Calculated properties

Formula  Symmetry  System  Functional  Remark  Energy of substitution [eV]
MoN (molybdenum mononitride)  P31c  Mg$_{Mo}$ (site 1 of 2), 1 in every 24 substituted  PBEsol  doubtful: a reported test of magnetic order or of stability may not show what is said of it  -0.33